Simulation summary

[BEEF-vdW on rev-vdW-DF2 geometries] 4H-SiC(0001) surface with 1 ML OH (one per outermost Si atom), ordered monolayer of the aminosilane C12H29NSi (O-H* + R-SiMe2(NMe2) → O-SiMe2R* + HNMe2, R = octyl), Γ = 2.44 molecules nm⁻², 1/cell (remark: this kind of calculation missed its lab check; on the hexagonally stacked one of this polytype's two terraces; such changes were mostly too negative; the uncoated slab has two close forms, which differ in work function): change in work function after coating, taken as the vacuum-level step with band bending neglected = -0.17 eV
[rev-vdW-DF2] bare (111)-oriented silver surface, ordered monolayer of the phosphonic acid C6H7O3P (R-PO(OH)2 → RPO3H* + ½ H2, R = phenyl), Γ = 3.97 molecules nm⁻², 2/cell (remark: this kind of calculation missed its lab check; such changes were mostly too negative): overlayer-induced change in work function ΔW = -0.67 eV